DFT results

r2SCAN+rVV10 predicts that AlN:La (8.33 cat%), layered hexagonal structure with the layers fixed flat (clamped to the wurtzite phase's (0001) plane at 0% biaxial strain, one quasi-random Al44La4N48 cell) has a mean Bader charge on Al atoms of 2.51 e, a mean Bader charge on La atoms of 1.77 e and a mean Bader charge on N atoms of -2.45 e.
r2SCAN+rVV10 gives wurtzite AlN with Y on 16.7% of the cation sites, with the dopants filling adjacent basal planes in turn (stress-free, Al40Y8N48 cell) a mean Bader charge on Al atoms of 2.49 e, a mean Bader charge on Y atoms of 1.89 e and a mean Bader charge on N atoms of -2.39 e.
r2SCAN+rVV10 predicts that h-BN-like Al0.67Sc0.33N with 12.5% Hf and 4.17% compensating vacancies on the cation sublattice, constrained to be planar (stress-free, one quasi-random Al24Sc16Hf6N48 cell) has a mean Bader charge on Al atoms of 2.51 e, a mean Bader charge on Sc atoms of 1.89 e, a mean Bader charge on Hf atoms of 2.33 e and a mean Bader charge on N atoms of -2.17 e.
r2SCAN+rVV10 gives yttrium-doped wurtzite AlN (33.3% of cation sites) ((0001) film at +3% biaxial strain, one quasi-random Al32Y16N48 cell) a mean Bader charge on Al atoms of 2.47 e, a mean Bader charge on Y atoms of 1.98 e and a mean Bader charge on N atoms of -2.31 e.
r2SCAN+rVV10 predicts that lanthanum-doped zinc blende Al0.75Sc0.25N, 8.33 at.% on the cation sublattice (stress-free, one quasi-random Al32Sc12La4N48 cell) has a mean Bader charge on Al atoms of 2.48 e, a mean Bader charge on Sc atoms of 1.86 e, a mean Bader charge on La atoms of 1.78 e and a mean Bader charge on N atoms of -2.27 e.
r2SCAN+rVV10 gives Zn and Ge co-doped wurtzite AlN (4.17% and 4.17% of cation sites, respectively) (stress-free, one quasi-random Al44Zn2Ge2N48 cell) a mean Bader charge on Al atoms of 2.50 e, a mean Bader charge on Zn atoms of 1.09 e, a mean Bader charge on Ge atoms of 2.07 e and a mean Bader charge on N atoms of -2.42 e.
r2SCAN+rVV10 gives wurtzite AlN with In on 12.5% of the cation sites and La on 12.5% of the cation sites (stress-free, one quasi-random Al36In6La6N48 cell) a mean Bader charge on Al atoms of 2.49 e, a mean Bader charge on La atoms of 1.80 e, a mean Bader charge on In atoms of 1.54 e and a mean Bader charge on N atoms of -2.28 e.
r2SCAN+rVV10 predicts that Mg+Hf co-substituted AlN in the zinc blende structure (cation site fractions: Mg 4.17%, Hf 4.17%) (stress-free, one quasi-random Al44Mg2Hf2N48 cell) has a mean Bader charge on Al atoms of 2.49 e, a mean Bader charge on Hf atoms of 2.30 e, a mean Bader charge on Mg atoms of 1.69 e and a mean Bader charge on N atoms of -2.45 e.
r2SCAN+rVV10 gives AlN:In (8.33 cat%), layered hexagonal structure with the layers fixed flat (clamped to the wurtzite phase's (0001) plane at -3% biaxial strain, one quasi-random Al44In4N48 cell) a mean Bader charge on Al atoms of 2.51 e, a mean Bader charge on In atoms of 1.59 e and a mean Bader charge on N atoms of -2.44 e.
r2SCAN+rVV10 gives gadolinium-doped wurtzite AlN (8.33% of cation sites) ((0001) film at 0% biaxial strain, one quasi-random Al44Gd4N48 cell) a mean Bader charge on Al atoms of 2.49 e, a mean Bader charge on Gd atoms of 1.87 e and a mean Bader charge on N atoms of -2.44 e.
r2SCAN+rVV10 gives scandium-doped wurtzite AlN, 41.7% of cation sites, column-ordered along the c direction (stress-free, Al28Sc20N48 cell) a mean Bader charge on Al atoms of 2.49 e, a mean Bader charge on Sc atoms of 1.89 e and a mean Bader charge on N atoms of -2.24 e.
r2SCAN+rVV10 predicts that AlN:B (4.17 cat%), layered hexagonal structure with the layers fixed flat (clamped to the wurtzite phase's (0001) plane at +1% biaxial strain, one quasi-random Al46B2N48 cell) has a mean Bader charge on Al atoms of 2.53 e, a mean Bader charge on B atoms of 2.30 e and a mean Bader charge on N atoms of -2.52 e.
r2SCAN+rVV10 predicts that aluminum-doped tetragonal Hf0.5Zr0.5O2 (space group P42/nmc) with Al on 6.25% of its cation sites and compensating vacancies on 1.56% of its O sites (clamped to the polar phase's (111) plane at +1% biaxial strain, in its own lowest orientation, one quasi-random Hf15Zr15Al2O63 cell) (remark: the tetragonal cell is distorted, and is tetragonal only on average) has a mean Bader charge on Al atoms of 2.59 e, a mean Bader charge on Hf atoms of 2.72 e, a mean Bader charge on Zr atoms of 2.70 e and a mean Bader charge on O atoms of -1.37 e.
r2SCAN+rVV10 predicts that wurtzite AlN with Mg on 25% of the cation sites and Hf on 25% of the cation sites (stress-free, one quasi-random Al24Mg12Hf12N48 cell) has a mean Bader charge on Al atoms of 2.49 e, a mean Bader charge on Mg atoms of 1.70 e, a mean Bader charge on Hf atoms of 2.33 e and a mean Bader charge on N atoms of -2.25 e.
r2SCAN+rVV10 gives wurtzite AlN with Y on 8.33% of the cation sites (stress-free, one quasi-random Al44Y4N48 cell) a mean Bader charge on Al atoms of 2.50 e, a mean Bader charge on Y atoms of 1.97 e and a mean Bader charge on N atoms of -2.45 e.
r2SCAN+rVV10 gives lutetium-doped zinc blende Al0.83Sc0.17N, 2.08 at.% on the cation sublattice (stress-free, one quasi-random Al39Sc8LuN48 cell) a mean Bader charge on Al atoms of 2.49 e, a mean Bader charge on Sc atoms of 1.86 e, a mean Bader charge on Lu atoms of 1.90 e and a mean Bader charge on N atoms of -2.37 e.
r2SCAN+rVV10 predicts that AlN:Ga (16.7 cat%), layered hexagonal structure with the layers fixed flat (stress-free, one quasi-random Al40Ga8N48 cell) has a mean Bader charge on Al atoms of 2.53 e, a mean Bader charge on Ga atoms of 1.74 e and a mean Bader charge on N atoms of -2.40 e.
r2SCAN+rVV10 gives rock salt AlN with Zn on 12.5% of the cation sites and Si on 12.5% of the cation sites (stress-free, one quasi-random Al36Zn6Si6N48 cell) a mean Bader charge on Al atoms of 2.54 e, a mean Bader charge on Si atoms of 3.14 e, a mean Bader charge on Zn atoms of 1.22 e and a mean Bader charge on N atoms of -2.45 e.
r2SCAN+rVV10 predicts that rock salt Al0.75Sc0.25N with In on 8.33% of the cation sites (stress-free, one quasi-random Al32Sc12In4N48 cell) has a mean Bader charge on Al atoms of 2.52 e, a mean Bader charge on Sc atoms of 1.90 e, a mean Bader charge on In atoms of 1.68 e and a mean Bader charge on N atoms of -2.30 e.
r2SCAN+rVV10 predicts that gallium-doped zinc blende AlN, 50 at.% on the cation sublattice (stress-free, one quasi-random Al24Ga24N48 cell) has a mean Bader charge on Al atoms of 2.49 e, a mean Bader charge on Ga atoms of 1.64 e and a mean Bader charge on N atoms of -2.07 e.
r2SCAN+rVV10 gives Al0.75Sc0.25N:Y (8.33 cat%), layered hexagonal structure with the layers fixed flat (stress-free, one quasi-random Al32Sc12Y4N48 cell) a mean Bader charge on Al atoms of 2.50 e, a mean Bader charge on Y atoms of 1.95 e, a mean Bader charge on Sc atoms of 1.88 e and a mean Bader charge on N atoms of -2.30 e.
r2SCAN+rVV10 gives scandium-doped wurtzite AlN (27.1% of cation sites) ((0001) film at 0% biaxial strain, one quasi-random Al35Sc13N48 cell) a mean Bader charge on Al atoms of 2.49 e, a mean Bader charge on Sc atoms of 1.88 e and a mean Bader charge on N atoms of -2.33 e.
r2SCAN+rVV10 gives wurtzite AlN with Zn on 12.5% of the cation sites and W on 4.17% of the cation sites (stress-free, one quasi-random Al40Zn6W2N48 cell) a mean Bader charge on Al atoms of 2.50 e, a mean Bader charge on Zn atoms of 1.10 e, a mean Bader charge on W atoms of 2.50 e and a mean Bader charge on N atoms of -2.32 e.
r2SCAN+rVV10 gives Zn+Mo co-substituted AlN in the zinc blende structure (cation site fractions: Zn 12.5%, Mo 4.17%) (stress-free, one quasi-random Al40Zn6Mo2N48 cell) a mean Bader charge on Al atoms of 2.49 e, a mean Bader charge on Zn atoms of 1.07 e, a mean Bader charge on Mo atoms of 2.25 e and a mean Bader charge on N atoms of -2.30 e.
r2SCAN+rVV10 predicts that scandium-doped wurtzite AlN (16.7% of cation sites) ((0001) film at -1% biaxial strain, one quasi-random Al40Sc8N48 cell) has a mean Bader charge on Al atoms of 2.50 e, a mean Bader charge on Sc atoms of 1.88 e and a mean Bader charge on N atoms of -2.40 e.
r2SCAN+rVV10 gives zinc blende AlN with Zr on 18.8% of the cation sites and compensating vacancies on 6.25% of the cation sites (stress-free, one quasi-random Al36Zr9N48 cell) a mean Bader charge on Al atoms of 2.49 e, a mean Bader charge on Zr atoms of 2.30 e and a mean Bader charge on N atoms of -2.30 e.
r2SCAN+rVV10 gives lanthanum-doped zinc blende Al0.83Sc0.17N, 12.5 at.% on the cation sublattice (stress-free, one quasi-random Al34Sc8La6N48 cell) a mean Bader charge on Al atoms of 2.48 e, a mean Bader charge on Sc atoms of 1.86 e, a mean Bader charge on La atoms of 1.78 e and a mean Bader charge on N atoms of -2.29 e.
r2SCAN+rVV10 gives calcium-substituted zincblende Al0.75Sc0.25N with a cation-site dopant fraction of 6.25% balanced by vacancies at 2.08% of the nitrogen positions (stress-free, one quasi-random Al33Sc12Ca3N47 cell) a mean Bader charge on Al atoms of 2.48 e, a mean Bader charge on Sc atoms of 1.85 e, a mean Bader charge on Ca atoms of 1.40 e and a mean Bader charge on N atoms of -2.30 e.
r2SCAN+rVV10 gives Mg and Hf co-doped wurtzite AlN (16.7% and 16.7% of cation sites, respectively) ((0001) film at -2% biaxial strain, one quasi-random Al32Mg8Hf8N48 cell) a mean Bader charge on Al atoms of 2.50 e, a mean Bader charge on Mg atoms of 1.69 e, a mean Bader charge on Hf atoms of 2.31 e and a mean Bader charge on N atoms of -2.33 e.
r2SCAN+rVV10 predicts that Al-doped m-HfO2 (P21/c, 6.25% cation substitution, 1.56% of O sites vacant for charge compensation, dopants filling successive cation planes normal to the polar-phase c axis) (stress-free, Hf30Al2O63 cell) has a mean Bader charge on Al atoms of 2.58 e, a mean Bader charge on Hf atoms of 2.72 e and a mean Bader charge on O atoms of -1.38 e.
r2SCAN+rVV10 gives wurtzite AlN with Zn on 8.33% of the cation sites and Ti on 8.33% of the cation sites (stress-free, one quasi-random Al40Zn4Ti4N48 cell) a mean Bader charge on Al atoms of 2.50 e, a mean Bader charge on Zn atoms of 1.10 e, a mean Bader charge on Ti atoms of 2.04 e and a mean Bader charge on N atoms of -2.35 e.
r2SCAN+rVV10 predicts that rocksalt-structured Al0.67Sc0.33N with substitutional Lu at a cation fraction of 12.5% (stress-free, one quasi-random Al26Sc16Lu6N48 cell) has a mean Bader charge on Al atoms of 2.51 e, a mean Bader charge on Sc atoms of 1.89 e, a mean Bader charge on Lu atoms of 1.93 e and a mean Bader charge on N atoms of -2.23 e.